[r2SCAN+rVV10] C14H10Br2N2 (space group P21/c, no. 14): mean atomic volume = 10.9 Å³ per atom
[DFT (r2SCAN)] Mg12ScY3 (space group P4/mmm, no. 123): average interband contribution to Im(ε) in the 800–2500 nm range = 32
[DFT (r2SCAN)] Ti2Pd8Sb (space group C2/m): N(E_F) with SOC = 0.55 per eV per atom
[hybrid DFT (HSE06)] FOV (space group Pnma, no. 62): calculated energy band gap = 3.05 eV
[r2SCAN+U+rVV10 shifted to the HSE06 gap] Cr2O5 (space group Pmmn, no. 59): refractive index for 589 nm light polarised parallel to the a-axis = 2.36, index of refraction for b-polarized light (589 nm) = 2.45, index of refraction along c at a wavelength of 589 nm = 2.39
[DFT (r2SCAN)] AuSnZnZr (space group Pmmm, no. 47): average Bader volume of Zr = 14.9 Å³, average Bader volume of Au = 23.6 Å³, average Bader volume of Zn = 15.5 Å³, average Bader volume of Sn = 21.8 Å³
[r2SCAN+rVV10] Br4GaIn2Tl (space group P2/m, no. 10): electron density-of-states effective mass = 0.34 mₑ, effective conduction band density of states (300 K) = 5e+18 cm^-3, E_CB2 − E_CB1 = 0.04 eV, effective mass of a hole (m*_h) = 0.34 mₑ, hole density-of-states effective mass = 0.50 mₑ, effective density of states in the valence band at 300 K = 8.8e+18 cm^-3
[r2SCAN shifted to the HSE06 gap + SOC] CaTe (space group P63/mmc, no. 194): calculated absorption edge offset above E_g = 0.67 eV, direct absorption onset at α = 10 μm⁻¹ = 3.48 eV, direct optical absorption coefficient α at λ = 589 nm = 0.00 per μm, ideal PCE at 0.5 μm absorber thickness (direct transitions only) = 5.6 %
[r2SCAN+U shifted to the HSE06 gap] F6TiV (space group R-3, no. 148): refractive index extrapolated to infinite wavelength = 2.28, electronic part of the relative permittivity (ε_el) = 5.22, refractive index at 589 nm = 0.05, birefringence in the long-wavelength limit = 0.059, birefringence at a wavelength of 589 nm = 0.001, direct absorption onset at α = 1 μm⁻¹ = 1.38 eV
[DFT (r2SCAN)] Bi2PdTi4 (space group I4/mcm, no. 140): d(log moment)/d(log volume) = 1.21, K = 82.8 GPa
[hybrid DFT (HSE06)] Tl3YSb2S6 (space group C2/m): calculated energy band gap = 1.34 eV
[DFT (r2SCAN)] NiPuRbS3 (space group Cmcm, no. 63): modulus of the nickel nuclear quadrupole coupling e²Qq/h = 43.2 MHz, highest ν_NQR(Ni) = 22.1 MHz